DFT results

Within r2SCAN, orthorhombic Ca₄AlGe₃ (Pmm2) is found to have a mean interband ε2 from 800 to 2500 nm of 8.4. Rb2YBiO4 (P2/m) was studied in r2SCAN, where its electron effective mass equals 0.80 electron masses. trigonal CdUTiO₆ (P3̄1c) was studied in HSE06, where its calculated least direct gap equals 3.84 eV, its calculated band gap with spin-orbit coupling equals 3.54 eV and its calculated least direct gap with spin-orbit coupling equals 3.62 eV. Within r2SCAN, tetragonal Ti₃CoRh₂ (P4/mmm) is found to have a log moment slope with log volume of 1.19 and a hydrostatic bulk modulus of 189 GPa. Within r2SCAN, orthorhombic Ba₂AuGa₅ (Cmcm) is found to have a unscreened plasma energy of free electrons of 2.74 eV, a least unscreened plasma energy over polarisations of 1.97 eV, a lowest plasmon of 10.89 eV, a sunlight absorbed by an opaque piece of 47 %, a daylight through a 10 nm film of 21 % and a width of hyperbolic range of 0.00 eV. orthorhombic zirconium monoboride (Pnma) was studied in r2SCAN, where its states at the Fermi level equals 0.58 per eV per atom. hexagonal HfCuGe (P6₃/mmc) was studied in r2SCAN, where its mean interband ε2 from 800 to 2500 nm equals 21. rhombohedral SrSn₄(PO₄)₆ (R3̄) was studied in r2SCAN, where its hole mass (in the ab plane) equals 21 m_e.